zinc-blende SiGe, Pt-on-Si substitution, an ordered alloy, charge +1, spin 1/2, about C3v symmetry, nucleus: Ge with 4 Si at 2.40 to 2.41 Å, 6.12 Å from the atom with the most spin, mean of 3 alike by DFT-HSE06 (remark: sensitive to the k-mesh; the isotropic part lacks core polarization) → smallest-magnitude principal value of the ⁷³Ge hyperfine tensor -3.01 MHz, intermediate-magnitude principal value of the ⁷³Ge hyperfine tensor -3.15 MHz, ⁷³Ge principal hyperfine coupling constant (largest in magnitude) -5.78 MHz
Ge-I, pair made of In on a lattice site and a vacancy, at the measured lattice, charge 0, spin 1/2, about C2h symmetry, nucleus: Ge with 4 Ge at 2.45 to 2.46 Å, 6.34 Å from the atom with the most spin, mean of 2 alike by DFT-HSE06 (remark: probably depends on the cell's size; sensitive to the k-mesh; the isotropic part lacks core polarization) → smallest-magnitude principal value of the ⁷³Ge hyperfine tensor -6.57 MHz, intermediate-magnitude principal value of the ⁷³Ge hyperfine tensor -6.58 MHz, ⁷³Ge principal hyperfine coupling constant (largest in magnitude) -7.27 MHz